Simulation summary

Task: estimate the rev-vdW-DF2//r2SCAN+rVV10 result for the reaction MoOCl4 → MoOCl3* + Cl* on amino-functionalized HfO2(001) (monoclinic phase, μ-NH2 coverage 3.8/nm², μ-OH coverage 3.8/nm²) (1.06 nm² cell) (remark: r2SCAN+rVV10 missed its lab check on barriers; the saddle may be that of another motion; the slab has a lower form).
Answer: activation barrier (from the adsorbed state) 0.06 eV and transition-state energy (relative to the separated reactants) -0.89 eV